PET-OMat-S (machine-learned potential) predicts that La2BAlO6 (P4/mmm) has a shear modulus (Hill average) of 124.8 GPa, a Young's modulus (Hill average) of 309.0 GPa, an elastic constant C11 of 309.4 GPa, an elastic constant C12 of 131.0 GPa, an elastic constant C13 of 143.5 GPa and an elastic constant C33 of 318.6 GPa.